First-principles data

compound & symmetry & case & functional & remark & equilibrium activation energy of diffusion by Ru vacancies, from its most stable site (Ru-rich) [eV] & equilibrium activation energy of diffusion by Ru vacancies, from its most stable site (Al-rich) [eV] \\
\hline
cubic ruthenium aluminide (RuAl) & Pm-3m, cubic & Pt solute, rich limits set by the pure elements or spontaneous vacancies, ignoring other compounds & r²SCAN & this method missed its lab check & 3.97 & 2.54 \\